Simulation summary

Within r²SCAN+rVV10, a free-standing (100) film of 4 cation layers cut from θ (C2/m) Al2O3 (indexed on a 11.8 × 2.9 × 5.6 Å cell, bare) (remark: not checked against measurements) is found to have a surface stress fxx (x along the 2.90 Å cell edge, tensile > 0) of 4.03 N/m, a τ⊥ (surface stress normal to the 2.90 Å cell edge, tension positive) of 2.02 N/m and a magnitude of the surface shear stress along the 2.90 Å cell edge of 0.00 N/m.